Calculated properties

Within HSE06, the complex formed by the hydrogen interstitial and a substitutional nitrogen atom in cubic C [Fd-3m, #227] (charge +1, spin 1/2, about C3v symmetry, nucleus: C with 4 C at 1.52 to 1.54 Å, 3.66 Å from the atom with the most spin, mean of 3 alike) is found to have a carbon-13 contact hyperfine coupling of 9.13 MHz, a ¹³C anisotropic hyperfine parameter b (A∥ = a + 2b) of 1.55 MHz, a N↑ − N↓ in the atom's Voronoi cell of 0.011 electrons, a s-projected spin magnetization within the atom's PAW sphere of 0.001 electrons and a l = 1 component of the spin population in the atom's PAW sphere of 0.006 electrons. Within DD-PBE0 on HSE06 geometries, B on C's site next to interstitial F in 4H-SiC [P63mc] (4H polytype, charge +1, spin 1/2, on the quasi-cubic site of C, about Cs symmetry, nucleus: C with 4 Si at 1.89 to 1.90 Å, 3.05 Å from the atom with the most spin, mean of 2 alike) is found to have a carbon-13 contact hyperfine coupling of 11.3 MHz, a ¹³C anisotropic hyperfine parameter b (A∥ = a + 2b) of 5.33 MHz and a N↑ − N↓ in the atom's Voronoi cell of 0.049 electrons. C on O's site next to P on Si's site in α-quartz SiO2 [P3221] (charge +1, spin 1, about C1 symmetry, nucleus: C with 1 P at 1.71 Å and 1 Si at 1.82 Å, part of the defect and with the most spin) was studied in PBEsol on HSE06 geometries, where its carbon-13 contact hyperfine coupling equals 100 MHz, its ¹³C anisotropic hyperfine parameter b (A∥ = a + 2b) equals -35.5 MHz and its N↑ − N↓ in the atom's Voronoi cell equals 1.595 electrons. C on O's site in alpha-Al2O3 [R-3c] (charge 0, spin 1, about C2 symmetry, nucleus: C with 4 Al at 1.94 to 2.09 Å, part of the defect and with the most spin) was studied in r2SCAN on HSE06 geometries (remark: in a test radical the isotropic part was over 25% off the all-electron value), where its carbon-13 contact hyperfine coupling equals 72.5 MHz and its ¹³C anisotropic hyperfine parameter b (A∥ = a + 2b) equals -35.1 MHz. Within DD-PBE0 on HSE06 geometries, the complex formed by a substitutional nitrogen atom and a substitutional carbon atom in c-Si (charge 0, spin 1/2, about C3v symmetry, nucleus: C with 3 Si at 1.90 Å, part of the defect and with the most spin) (remark: sensitive to the k-mesh; rough, as it's sensitive to the k-mesh) is found to have a carbon-13 contact hyperfine coupling of 42.6 MHz and a ¹³C anisotropic hyperfine parameter b (A∥ = a + 2b) of 35.5 MHz.